Simulation summary

Task: estimate the DFT-PBEsol result for Pb₃Cd₂Se₅ (space group C2/m) (under biaxial strain of +2% in the (001) plane).
Answer: volume per atom 26.5 Å³/atom